Computed values

rocksalt BaSe (space group Fm-3m, No. 225), nitrogen atom occupying a selenium lattice site | HSE06 hybrid DFT | (0/-) acceptor level above the valence band: 1.84 eV | (0/-) acceptor level below the conduction band: 0.96 eV
CuInGeSe4 (space group I-4), Nd on In's site | r2SCAN+rVV10 with HSE06 band edges (remark: 4f levels left out) | (0/2-) transition level above the valence band: 1.55 eV | (0/2-) transition level below the conduction band: 0.19 eV
LiVO2(TeO3) (space group P212121), Mo on V's site | HSE06 hybrid DFT (remark: further charges may be stable) | (+/0) donor level above the valence band: 2.11 eV | (+/0) donor level below the conduction band: 1.91 eV
monoclinic HfO2 (space group P21/c, No. 14), niobium-tin pair (Nb_Hf–Sn_Hf) | r2SCAN meta-GGA | (+/0) donor level above the valence band: 3.14 eV | (0/2-) transition level above the valence band: 3.76 eV | (2-/3-) triple acceptor level above the valence band: 4.22 eV
orthorhombic ZnGaAlO4 (space group Imma, No. 74), oxygen monovacancy, site 8i at 0.23 0.25 0.02 | HSE06 hybrid DFT (remark: further charges may be stable) | (2+/0) transition level above the valence band: 2.94 eV | (2+/0) transition level below the conduction band: 2.16 eV
PrBO3 (space group Pnma), Be on B's site | r2SCAN with HSE06 band edges (remark: 4f levels left out) | (0/-) acceptor level above the valence band: 1.33 eV | (0/-) acceptor level below the conduction band: 5.01 eV
orthorhombic Ir2S3 (space group Pbcn, No. 60), interstitial lithium | r2SCAN with HSE06 band edges | (+/0) donor level above the valence band: 1.73 eV | (+/0) donor level below the conduction band: 0.05 eV
hexagonal La2O3 (space group P-3m1), N on O's site next to interstitial H | PBE0 (remark: the host may rearrange around N_O–H_i(+6); N_O–H_i(+6) may not be converged; N_O–H_i(+5) may not be converged) | (6+/5+) transition level above the valence band: 1.28 eV
tetragonal SrCuSeF (space group P4/nmm, No. 129), chromium atom occupying a copper lattice site | r2SCAN with HSE06 band edges | (+/0) donor level above the valence band: 0.81 eV | (+/0) donor level below the conduction band: 1.67 eV
orthorhombic Ba2BiInS5 (space group Cmc21, No. 36), europium atom occupying a bismuth lattice site | HSE06 hybrid DFT | (0/-) acceptor level above the valence band: 1.25 eV | (0/-) acceptor level below the conduction band: 1.03 eV
cubic spinel ZnAl2S4, native sulfur interstitial | r2SCAN with HSE06 band edges | (3+/2+) triple donor level above the valence band: 0.01 eV | (3+/2+) triple donor level below the conduction band: 3.42 eV | (2+/+) double donor level above the valence band: 0.21 eV | (2+/+) double donor level below the conduction band: 3.22 eV | (+/0) donor level above the valence band: 0.99 eV | (+/0) donor level below the conduction band: 2.44 eV
tetragonal CdZnGe2P4 (space group I-4, No. 82), phosphorus monovacancy | HSE06 hybrid DFT | (+/0) donor level above the valence band: 0.49 eV | (+/0) donor level below the conduction band: 1.36 eV | (0/-) acceptor level above the valence band: 0.75 eV | (0/-) acceptor level below the conduction band: 1.09 eV
rhombohedral Ba2LaSbO6 (space group R-3, No. 148), antisite lanthanum on the barium sublattice | HSE06 hybrid DFT | (+/-) transition level above the valence band: 4.34 eV | (+/-) transition level below the conduction band: 1.51 eV
BaZn2(AsO4)2 (space group P21/c), K on Ba's site | DD-RSH-CAM | (+/0) donor level above the valence band: 2.11 eV | (+/0) donor level below the conduction band: 5.75 eV | (0/-) acceptor level above the valence band: 2.64 eV | (0/-) acceptor level below the conduction band: 5.21 eV
monoclinic Ca(SCN)2 (space group C2/c, No. 15), fluorine atom occupying a sulfur lattice site | r2SCAN with HSE06 band edges (remark: further charges may be stable) | (+/-) transition level above the valence band: 0.88 eV | (+/-) transition level below the conduction band: 3.72 eV
monoclinic Cu2HgSiTe2S2 (space group C2, No. 5), fluorine atom occupying a tellurium lattice site | r2SCAN with HSE06 band edges (remark: further charges may be stable) | (+/-) transition level above the valence band: 0.66 eV | (+/-) transition level below the conduction band: 0.35 eV
Ruddlesden-Popper SrLa2Al2O7, antisite aluminum on the lanthanum sublattice | HSE06 hybrid DFT | (+/0) donor level above the valence band: 0.68 eV | (+/0) donor level below the conduction band: 3.69 eV
rutile SnO2 (space group P42/mnm, No. 136), fluorine-gallium pair (F_O–Ga_Sn) | HSE06 hybrid DFT | (+/0) donor level above the valence band: 0.38 eV | (+/0) donor level below the conduction band: 2.46 eV
monoclinic BeP2 (space group C2/c, No. 15), carbon atom occupying a phosphorus lattice site, site 8f at 0.17 0.06 0.92 | r2SCAN with HSE06 band edges | (0/-) acceptor level above the valence band: 0.22 eV | (0/-) acceptor level below the conduction band: 1.33 eV
rhombohedral GaAl7O12 (space group R-3, No. 148), interstitial hydrogen | HSE06 hybrid DFT (remark: further charges may be stable) | (+/-) transition level above the valence band: 5.16 eV | (+/-) transition level below the conduction band: 2.29 eV
monoclinic LaAs2P3 (space group P21/m, No. 11), germanium atom occupying a phosphorus lattice site, site 4f at 0.38 0.59 0.02 | HSE06 hybrid DFT | (0/-) acceptor level above the valence band: 0.02 eV | (0/-) acceptor level below the conduction band: 0.07 eV
parawollastonite (CaSiO3), native oxygen interstitial | HSE06 hybrid DFT | (2+/+) double donor level above the valence band: 0.55 eV | (2+/+) double donor level below the conduction band: 6.16 eV | (+/0) donor level above the valence band: 1.25 eV | (+/0) donor level below the conduction band: 5.46 eV | (0/-) acceptor level above the valence band: 3.35 eV | (0/-) acceptor level below the conduction band: 3.36 eV
tetragonal CaMg3SiN4 (space group I41/a, No. 88), phosphorus atom occupying a silicon lattice site | HSE06 hybrid DFT | (+/0) donor level above the valence band: 3.50 eV | (+/0) donor level below the conduction band: 0.20 eV | (0/-) acceptor level above the valence band: 3.67 eV | (0/-) acceptor level below the conduction band: 0.04 eV
Ag2AlBS4 (space group I-4), B vacancy | HSE06 hybrid DFT | (+/2-) transition level above the valence band: 1.22 eV | (+/2-) transition level below the conduction band: 2.00 eV | (2-/3-) triple acceptor level above the valence band: 1.54 eV | (2-/3-) triple acceptor level below the conduction band: 1.69 eV
monoclinic Cs2RbGe2Br7 (space group C2/m, No. 12), rubidium monovacancy | r2SCAN+rVV10 with HSE06 band edges | (0/-) acceptor level above the valence band: 0.01 eV | (0/-) acceptor level below the conduction band: 1.76 eV
monoclinic YCo3O6 (space group C2/m, No. 12), antisite cobalt on the yttrium sublattice | r2SCAN with HSE06 band edges (remark: further charges may be stable) | (-/2-) double acceptor level above the valence band: 3.72 eV | (-/2-) double acceptor level below the conduction band: 0.45 eV
orthorhombic As2O5 (space group P212121, No. 19), native oxygen interstitial | r2SCAN with HSE06 band edges (remark: further charges may be stable) | (0/-) acceptor level above the valence band: 3.00 eV | (0/-) acceptor level below the conduction band: 0.77 eV
tetragonal AgGa2AsSe2 (space group I-4m2, No. 119), antisite selenium on the arsenic sublattice | HSE06 hybrid DFT | (+/0) donor level above the valence band: 0.90 eV | (+/0) donor level below the conduction band: 0.01 eV
tetragonal BiCuOSe (space group P4/nmm, No. 129), nitrogen atom occupying an oxygen lattice site | HSE06 hybrid DFT | (0/-) acceptor level above the valence band: 0.00 eV | (0/-) acceptor level below the conduction band: 1.13 eV
rhombohedral ZnInGaO4 (space group R3m, No. 160), bismuth atom occupying a zinc lattice site | DD-RSH-CAM (remark: further charges may be stable) | (3+/2+) triple donor level above the valence band: 1.70 eV | (3+/2+) triple donor level below the conduction band: 2.77 eV | (2+/+) double donor level above the valence band: 2.16 eV | (2+/+) double donor level below the conduction band: 2.30 eV | (+/0) donor level above the valence band: 4.44 eV | (+/0) donor level below the conduction band: 0.03 eV
rhombohedral Ti3W(PO4)6 (space group R3, No. 146), nitrogen atom occupying an oxygen lattice site, site 9b at 0.18 0.72 0.83 | r2SCAN with HSE06 band edges | (+/0) donor level above the valence band: 1.72 eV | (+/0) donor level below the conduction band: 2.21 eV | (0/-) acceptor level above the valence band: 2.28 eV | (0/-) acceptor level below the conduction band: 1.65 eV
orthorhombic AgAlO2, fluorine atom occupying an oxygen lattice site, site 4a at 0.12 0.17 0.44 | r2SCAN with HSE06 band edges | (+/0) donor level above the valence band: 2.32 eV | (+/0) donor level below the conduction band: 0.07 eV